Calculated properties

compound	space group	system	functional	result
rhombohedral C1 N4 Nb1 Zr4	R-3m, no. 166	neutral C on the N site (C(N)) (next to 6 Zr), 30-atom simulation cell	r2SCAN+SOC	electronic DOS in a window of about ±0.4 eV centered on the Fermi energy 0.297 states/eV per atom
tetragonal Ba3 O9 Sn2 Ta1	P4/mmm, no. 123	neutral Ta self-interstitial (Ta(i)), 30-atom simulation cell	HSE06 hybrid DFT	electronic DOS in a window of about ±0.4 eV centered on the Fermi energy 0.057 states/eV per atom
Hf5Ti5Ge6	Amm2	neutral O interstitial, 32-atom cell	DFT (PBEsol)	electronic DOS in a window of about ±0.4 eV centered on the Fermi energy 0.563 states/eV per atom
orthorhombic Mo1 Nb8 Rh7	Fmmm, no. 69	near configuration	HSE06 hybrid DFT	electronic DOS in a window of about ±0.4 eV centered on the Fermi energy 0.706 states/eV per atom
G-phase MnAl12	-	Ru-on-Mn substitution (Ru(Mn)), substituted fraction x = 1/4	r2SCAN-L	electronic DOS in a window of about ±0.4 eV centered on the Fermi energy 0.285 states/eV per atom
trigonal Ag2 P4 Sr3 Zn2	P-3m1, no. 164	Si-on-P substitution (Si(P)) (4-fold site), substituted fraction x = 1/16	HSE06 hybrid DFT	electronic DOS in a window of about ±0.4 eV centered on the Fermi energy 0.079 states/eV per atom
Fe2B	I4/mcm	Ir substituting for Fe, 1 in 16	v2-sregTM	electronic DOS in a window of about ±0.4 eV centered on the Fermi energy 0.655 states/eV per atom; spin polarisation of the electronic states near the Fermi level -18.42 %; total magnetic moment per cell 29.76 Bohr magnetons; largest single-site spin moment (m_max) 2.098 Bohr magnetons
tetragonal Cr1 Mn1 Rh6	P4/mmm, no. 123	Mg-on-Mn substitution (Mg(Mn)), substituted fraction x = 1/4	DFT (PBEsol)	electronic DOS in a window of about ±0.4 eV centered on the Fermi energy 0.975 states/eV per atom; spin polarisation of the electronic states near the Fermi level 23.40 %; total magnetic moment per cell 9.731 Bohr magnetons; largest single-site spin moment (m_max) 2.978 Bohr magnetons